r²SCAN+rVV10 shifted to the HSE06 gap run on In2S3 in Pbam finished: refractive index extrapolated to infinite wavelength = 2.53, ε∞ = 6.39, real refractive index (589 nm) = 2.75, static electronic birefringence = 0.127, birefringence at 589 nm = 0.052, direct absorption onset at α = 1 μm⁻¹ = 2.28 eV; vs experiment: In2S3 (β, I41/amd): electronic permittivity 6.5 (300 K, n-type); In2S3 (γ, P-3m1): refractive index 3.06 (300 K, As-doped)
r²SCAN+rVV10 shifted to the HSE06 gap run on LaNI in C2/m, no. 12 finished: refractive index extrapolated to infinite wavelength = 2.51, ε∞ = 6.30, real refractive index (589 nm) = 2.74, static electronic birefringence = 0.228, birefringence at 589 nm = 0.386, direct absorption onset at α = 1 μm⁻¹ = 1.77 eV
r²SCAN+rVV10 shifted to the HSE06 gap run on Mg(N3)2·6H2O in Fmmm, no. 69 finished: refractive index extrapolated to infinite wavelength = 1.62, ε∞ = 2.62, real refractive index (589 nm) = 1.65, static electronic birefringence = 0.373, birefringence at 589 nm = 0.410, Abbe number Vd = 31
r²SCAN shifted to the HSE06 gap run on rubidium actinium palladium oxide RbAcPdO3 in C2/m, no. 12 finished: refractive index extrapolated to infinite wavelength = 2.13, ε∞ = 4.52, real refractive index (589 nm) = 2.23, static electronic birefringence = 0.289, birefringence at 589 nm = 0.403, direct absorption onset at α = 1 μm⁻¹ = 3.10 eV
r²SCAN shifted to the HSE06 gap run on Lu3IrO7 in P21/m finished: refractive index extrapolated to infinite wavelength = 2.41, ε∞ = 5.82, real refractive index (589 nm) = 2.56, static electronic birefringence = 0.186, birefringence at 589 nm = 0.840, direct absorption onset at α = 1 μm⁻¹ = 1.84 eV
r²SCAN shifted to the HSE06 gap run on sodium lithium titanium selenide Na3LiTi2Se6 in C2/m, no. 12 finished: refractive index extrapolated to infinite wavelength = 2.99, ε∞ = 8.93, real refractive index (589 nm) = 2.82, static electronic birefringence = 0.474, birefringence at 589 nm = 0.687, direct absorption onset at α = 1 μm⁻¹ = 1.68 eV
r²SCAN shifted to the HSE06 gap run on V2O3(SeO4)2 in C2/c finished: refractive index extrapolated to infinite wavelength = 2.03, ε∞ = 4.11, real refractive index (589 nm) = 2.10, static electronic birefringence = 0.143, birefringence at 589 nm = 0.192, Abbe number Vd = 18
r²SCAN shifted to the HSE06 gap run on SrTaO2N in Ama2 finished: refractive index extrapolated to infinite wavelength = 2.44, ε∞ = 5.96, real refractive index (589 nm) = 2.66, static electronic birefringence = 0.328, birefringence at 589 nm = 0.571, direct absorption onset at α = 1 μm⁻¹ = 2.30 eV
r²SCAN+rVV10 shifted to the HSE06 gap run on strontium yttrium indium bromide SrYInBr6 in P-31c, no. 163 finished: refractive index extrapolated to infinite wavelength = 1.89, ε∞ = 3.55, real refractive index (589 nm) = 1.95, static electronic birefringence = 0.020, birefringence at 589 nm = 0.020, Abbe number Vd = 18
r²SCAN+U shifted to the HSE06 gap run on bismuth magnesium chromium oxide BiMg2CrO6 in Cmcm, no. 63 finished: refractive index extrapolated to infinite wavelength = 1.98, ε∞ = 3.94, real refractive index (589 nm) = 2.09, static electronic birefringence = 0.080, birefringence at 589 nm = 0.184, direct absorption onset at α = 1 μm⁻¹ = 2.12 eV
r²SCAN+rVV10 shifted to the HSE06 gap run on cesium gadolinium silver telluride CsGd2Ag3Te5 in Cmcm, no. 63 finished: refractive index extrapolated to infinite wavelength = 2.89, ε∞ = 8.36, real refractive index (589 nm) = 3.55, static electronic birefringence = 0.166, birefringence at 589 nm = 0.335, direct absorption onset at α = 1 μm⁻¹ = 1.89 eV
r²SCAN shifted to the HSE06 gap run on double perovskite ReInSr2O6 finished: refractive index extrapolated to infinite wavelength = 2.39, ε∞ = 5.71, real refractive index (589 nm) = 1.07, static electronic birefringence = 0.166, birefringence at 589 nm = 0.599, direct absorption onset at α = 1 μm⁻¹ = 1.47 eV
r²SCAN+rVV10 shifted to the HSE06 gap run on C9H8N2S in P4_3, no. 78 finished: refractive index extrapolated to infinite wavelength = 1.90, ε∞ = 3.63, real refractive index (589 nm) = 1.99, static electronic birefringence = 0.051, birefringence at 589 nm = 0.048, Abbe number Vd = 13
r²SCAN+rVV10 shifted to the HSE06 gap run on Tl2H2S in C2/m, no. 12 finished: refractive index extrapolated to infinite wavelength = 2.44, ε∞ = 5.94, real refractive index (589 nm) = 2.92, static electronic birefringence = 0.173, birefringence at 589 nm = 0.557, direct absorption onset at α = 1 μm⁻¹ = 1.97 eV
r²SCAN shifted to the HSE06 gap run on orthorhombic lithium ditellurite finished: refractive index extrapolated to infinite wavelength = 1.92, ε∞ = 3.70, real refractive index (589 nm) = 1.98, static electronic birefringence = 0.184, birefringence at 589 nm = 0.209, Abbe number Vd = 25
r²SCAN+U shifted to the HSE06 gap run on UNaBrCl4 in C2/m, no. 12 finished: refractive index extrapolated to infinite wavelength = 1.64, ε∞ = 2.70, real refractive index (589 nm) = 1.68, static electronic birefringence = 0.058, birefringence at 589 nm = 0.069, Abbe number Vd = 28
r²SCAN+rVV10 shifted to the HSE06 gap run on C28H22Cl2N2 in P-1, no. 2 finished: refractive index extrapolated to infinite wavelength = 2.08, ε∞ = 4.32, real refractive index (589 nm) = 3.26, static electronic birefringence = 0.793, birefringence at 589 nm = 3.180, direct absorption onset at α = 1 μm⁻¹ = 2.17 eV
r²SCAN+rVV10 shifted to the HSE06 gap run on Rb2SmTmS4 in P2/m finished: refractive index extrapolated to infinite wavelength = 2.16, ε∞ = 4.65, real refractive index (589 nm) = 2.26, static electronic birefringence = 0.092, birefringence at 589 nm = 0.117, Abbe number Vd = 15
r²SCAN+U+rVV10 shifted to the HSE06 gap run on SnMnGe2Br8 in P-1, no. 2 finished: refractive index extrapolated to infinite wavelength = 2.28, ε∞ = 5.21, real refractive index (589 nm) = 2.44, static electronic birefringence = 0.057, birefringence at 589 nm = 0.076, Abbe number Vd = 9.6
r²SCAN shifted to the HSE06 gap run on FeSeS in Pmn21 finished: refractive index extrapolated to infinite wavelength = 3.61, ε∞ = 13.0, real refractive index (589 nm) = 4.16, static electronic birefringence = 0.376, birefringence at 589 nm = 0.542, direct absorption onset at α = 1 μm⁻¹ = 2.57 eV
r²SCAN+rVV10 shifted to the HSE06 gap run on cesium magnesium bismuth antimonide Cs2Mg2BiSb in P4mm, no. 99 finished: refractive index extrapolated to infinite wavelength = 2.81, ε∞ = 7.87, real refractive index (589 nm) = 3.40, static electronic birefringence = 0.128, birefringence at 589 nm = 0.231, direct absorption onset at α = 1 μm⁻¹ = 1.73 eV
r²SCAN+rVV10 shifted to the HSE06 gap run on C4H14Cl2N2O6Zn in C2/c, no. 15 finished: refractive index extrapolated to infinite wavelength = 1.62, ε∞ = 2.61, real refractive index (589 nm) = 1.63, static electronic birefringence = 0.120, birefringence at 589 nm = 0.127, Abbe number Vd = 57
r²SCAN shifted to the HSE06 gap run on Ba5Sc6O14 in Cmc21 finished: refractive index extrapolated to infinite wavelength = 1.83, ε∞ = 3.35, real refractive index (589 nm) = 1.86, static electronic birefringence = 0.019, birefringence at 589 nm = 0.018, Abbe number Vd = 37
r²SCAN+rVV10 shifted to the HSE06 gap run on NpOBr in P4/nmm finished: refractive index extrapolated to infinite wavelength = 2.22, ε∞ = 4.95, real refractive index (589 nm) = 2.33, static electronic birefringence = 0.110, birefringence at 589 nm = 0.171, Abbe number Vd = 11
r²SCAN+rVV10 shifted to the HSE06 gap run on thallium silver calcium bromide TlAgCa2Br6 in R3, no. 146 finished: refractive index extrapolated to infinite wavelength = 1.91, ε∞ = 3.64, real refractive index (589 nm) = 1.96, static electronic birefringence = 0.028, birefringence at 589 nm = 0.031, Abbe number Vd = 25
r²SCAN shifted to the HSE06 gap run on PaThSbN2 in I4mm, no. 107 finished: refractive index extrapolated to infinite wavelength = 4.20, ε∞ = 17.6, real refractive index (589 nm) = 4.16, static electronic birefringence = 0.715, birefringence at 589 nm = 0.354, direct absorption onset at α = 1 μm⁻¹ = 0.70 eV
r²SCAN+rVV10 shifted to the HSE06 gap run on KLiNpCl6 in P-31c finished: refractive index extrapolated to infinite wavelength = 1.68, ε∞ = 2.83, real refractive index (589 nm) = 1.71, static electronic birefringence = 0.018, birefringence at 589 nm = 0.021, Abbe number Vd = 36
r²SCAN shifted to the HSE06 gap run on KLiS in P4/nmm finished: refractive index extrapolated to infinite wavelength = 1.89, ε∞ = 3.56, real refractive index (589 nm) = 1.94, static electronic birefringence = 0.015, birefringence at 589 nm = 0.019, Abbe number Vd = 22
r²SCAN+rVV10 shifted to the HSE06 gap run on Cs5CuBi2 in R-3m finished: refractive index extrapolated to infinite wavelength = 2.72, ε∞ = 7.38, real refractive index (589 nm) = 3.78, static electronic birefringence = 0.311, birefringence at 589 nm = 1.061, direct absorption onset at α = 1 μm⁻¹ = 1.69 eV
r²SCAN shifted to the HSE06 gap run on strontium tungsten nitride Sr3WN4 in C2/c, no. 15 finished: refractive index extrapolated to infinite wavelength = 2.20, ε∞ = 4.85, real refractive index (589 nm) = 2.30, static electronic birefringence = 0.029, birefringence at 589 nm = 0.033, Abbe number Vd = 16
r²SCAN+U+rVV10 shifted to the HSE06 gap run on KZnCrCl6 in P-31c finished: refractive index extrapolated to infinite wavelength = 1.77, ε∞ = 3.13, real refractive index (589 nm) = 1.81, static electronic birefringence = 0.033, birefringence at 589 nm = 0.039, Abbe number Vd = 28
r²SCAN shifted to the HSE06 gap run on sodium gold sulfide NaAuS in Ccce, no. 68 finished: refractive index extrapolated to infinite wavelength = 2.28, ε∞ = 5.21, real refractive index (589 nm) = 2.41, static electronic birefringence = 0.069, birefringence at 589 nm = 0.097, Abbe number Vd = 13